Computed values

| crystal | space group | system | theory | result |
|---|---|---|---|---|
| K6MgI8 | Fm-3m | - | r2SCAN+rVV10 | rigidity modulus 7 GPa; Young's modulus 18 GPa |
| Nd2NiGeO6 | P21/c | - | r2SCAN | V/N 11.5 Å3/atom |
| HgZnBe2Te4 | I-4 | (001) face | r2SCAN | γ_surf 0.43 J/m2 |
| Co3Ni2Ga4Ge2 | Immm | - | r2SCAN | formation energy per atom -0.18 eV/atom |
| K2Ti4O9 | P-3c1 | - | r2SCAN+rVV10 | formation energy per atom -3.11 eV/atom |
| Sc3Rh4Hg2H | I4/mmm | - | PBEsol | calculated density 10.18 g/cm³; decomposition energy ΔE_d (compound minus competing phases) 67 meV per atom; DOS at the Fermi level 0.41 per eV per atom |
| CuAsSe | Pbcn | (100) face | r2SCAN | ionization potential 4.52 eV |
| Cs3InO3 | P21/c | - | HSE06 | theoretical min. direct gap 3.62 eV; calculated density 5.21 g/cm³; decomposition energy ΔE_d (compound minus competing phases) -19 meV per atom |
| TaRu2Al2 | I4/mmm | - | r2SCAN | net magnetic moment μ 0.00 μB per atom |
| HfZr3O8 | I-42m | - | DD-r2SCANH with spin-orbit coupling | bandgap difference (lowest direct − fundamental, DD-r2SCANH) 0.04 eV |
| PtSbI | P21/m | (10-1) surface | r2SCAN+rVV10 | workfunction 5.03 eV |
| Y2Sc3O7 | C2/m | (101) face | r2SCAN | workfunction 3.38 eV |
| Cu16Zn8Sn8PTe7Se23Br | Cm | - | HSEsol | theoretical bandgap energy 0.61 eV |
| CaHf8Zr12Nb6N27 | Fm-3m | - | r2SCAN | net magnetic moment μ 0.00 μB per atom |
| Li2MgNi3O8 | P4332 | - | r2SCAN | calculated density 4.38 g/cm³; decomposition energy ΔE_d (compound minus competing phases) -23 meV per atom; cohesive energy E_c 4.56 eV/atom |
| La5LuSi12N22 | P4nc | - | HSE06 | calculated density 5.08 g/cm³; decomposition energy ΔE_d (compound minus competing phases) 4 meV per atom |
| SrLuMgGa2Se6F | P312 | - | an estimate of Ce³⁺'s light (r2SCAN+U ΔSCF and a learned potential's force constants, scaled to measurement) | estimated Ce³⁺ 5d→4f emission energy 2.19 eV |
| majindeite (Mg2Mo3O8) | - | - | r2SCAN+U | bulk modulus B_0 179 GPa |
| LiMgZnInO4 | I-4m2 | - | r2SCAN | formation energy per atom -2.09 eV/atom |
| Li31ZnO(CN2)15(OH) | Cm | - | HSE06 | theoretical bandgap energy 4.46 eV |
| Mg12SbTe10I | P-42m | - | r2SCAN+rVV10 | bulk modulus B_0 37 GPa |
| MgNiSb2O7 | P-1 | - | r2SCAN+U | maximum on-site magnetic moment 1.68 Bohr magnetons; net magnetization 0.00 T; FM stabilisation energy against the most favourable competing order -2 meV per magnetic atom |
| B2ONF | Cmcm | - | HSE06 | theoretical bandgap energy 6.66 eV |
| Sb2TeSe5 | Cmcm | (130) face | r2SCAN+rVV10 | γ_surf 0.18 J/m2 |